Calculated properties

We ran r2SCAN on GaPt4Sn3Sr2 (No. 115) and found that its intraband plasma frequency is 4.54 eV, its rms Fermi velocity ⟨v_F²⟩^(1/2) is 5.98 ×10⁵ m/s, its ρλ is 14.8 ×10⁻¹⁶ Ω m², its ħω_p,min is 3.06 eV, its maximum plasma frequency is 5.12 eV and its resistivity–mean free path product along the best axis is 11.4 ×10⁻¹⁶ Ω m².
We ran r2SCAN on Ga2Rh4Sr3 (No. 12) and found that its intraband plasma frequency is 2.98 eV, its rms Fermi velocity ⟨v_F²⟩^(1/2) is 3.94 ×10⁵ m/s, its ρλ is 23.9 ×10⁻¹⁶ Ω m², its ħω_p,min is 2.01 eV, its maximum plasma frequency is 3.80 eV and its resistivity–mean free path product along the best axis is 15.9 ×10⁻¹⁶ Ω m².
When Ga2Hf2Rh (No. 12) is calculated with r2SCAN, the intraband plasma frequency is 3.18 eV, the rms Fermi velocity ⟨v_F²⟩^(1/2) is 3.82 ×10⁵ m/s, the ρλ is 19.9 ×10⁻¹⁶ Ω m², the ħω_p,min is 2.35 eV, the maximum plasma frequency is 3.55 eV and the resistivity–mean free path product along the best axis is 16.4 ×10⁻¹⁶ Ω m².
We ran r2SCAN on ScNiAl5 (P4/mmm) and found that its intraband plasma frequency is 5.09 eV, its rms Fermi velocity ⟨v_F²⟩^(1/2) is 7.55 ×10⁵ m/s, its ρλ is 15.1 ×10⁻¹⁶ Ω m², its ħω_p,min is 3.46 eV, its maximum plasma frequency is 5.74 eV and its resistivity–mean free path product along the best axis is 12.2 ×10⁻¹⁶ Ω m².
When Ca2Ni4InAs3 (P-4m2) is calculated with r2SCAN, the intraband plasma frequency is 4.37 eV, the rms Fermi velocity ⟨v_F²⟩^(1/2) is 4.50 ×10⁵ m/s, the ρλ is 11.9 ×10⁻¹⁶ Ω m², the ħω_p,min is 4.05 eV, the maximum plasma frequency is 4.53 eV and the resistivity–mean free path product along the best axis is 10.9 ×10⁻¹⁶ Ω m².
We ran r2SCAN on Pd12ScZr3 (No. 123) and found that its intraband plasma frequency is 3.08 eV, its rms Fermi velocity ⟨v_F²⟩^(1/2) is 8.15 ×10⁵ m/s, its ρλ is 43.5 ×10⁻¹⁶ Ω m², its ħω_p,min is 2.56 eV, its maximum plasma frequency is 3.32 eV and its resistivity–mean free path product along the best axis is 38.8 ×10⁻¹⁶ Ω m².
We ran r2SCAN on Sc5Si2Te (No. 140) and found that its intraband plasma frequency is 2.13 eV, its rms Fermi velocity ⟨v_F²⟩^(1/2) is 2.16 ×10⁵ m/s, its ρλ is 25.7 ×10⁻¹⁶ Ω m², its ħω_p,min is 1.95 eV, its maximum plasma frequency is 2.21 eV and its resistivity–mean free path product along the best axis is 24.7 ×10⁻¹⁶ Ω m².
When L21 Ag2InY is calculated with r2SCAN, the intraband plasma frequency is 4.96 eV, the rms Fermi velocity ⟨v_F²⟩^(1/2) is 7.57 ×10⁵ m/s and the ρλ is 16.2 ×10⁻¹⁶ Ω m².
When La3Ru2Ag (P4/mmm) is calculated with r2SCAN, the intraband plasma frequency is 3.71 eV, the rms Fermi velocity ⟨v_F²⟩^(1/2) is 5.62 ×10⁵ m/s, the ρλ is 21.0 ×10⁻¹⁶ Ω m², the ħω_p,min is 3.14 eV, the maximum plasma frequency is 3.97 eV and the resistivity–mean free path product along the best axis is 18.7 ×10⁻¹⁶ Ω m².
We ran r2SCAN on CNSc4Sn2 (No. 164) and found that its intraband plasma frequency is 4.23 eV, its rms Fermi velocity ⟨v_F²⟩^(1/2) is 5.29 ×10⁵ m/s, its ρλ is 18.4 ×10⁻¹⁶ Ω m², its ħω_p,min is 1.24 eV, its maximum plasma frequency is 5.11 eV and its resistivity–mean free path product along the best axis is 12.7 ×10⁻¹⁶ Ω m².
We ran r2SCAN on Cu2GeLaSiY (No. 156) and found that its intraband plasma frequency is 2.48 eV, its rms Fermi velocity ⟨v_F²⟩^(1/2) is 4.11 ×10⁵ m/s, its ρλ is 37.4 ×10⁻¹⁶ Ω m², its ħω_p,min is 1.65 eV, its maximum plasma frequency is 2.80 eV and its resistivity–mean free path product along the best axis is 31.4 ×10⁻¹⁶ Ω m².
We ran r2SCAN on Al5Y3 (No. 62) and found that its intraband plasma frequency is 2.38 eV, its rms Fermi velocity ⟨v_F²⟩^(1/2) is 3.02 ×10⁵ m/s, its ρλ is 28.5 ×10⁻¹⁶ Ω m², its ħω_p,min is 2.23 eV, its maximum plasma frequency is 2.47 eV and its resistivity–mean free path product along the best axis is 26.5 ×10⁻¹⁶ Ω m².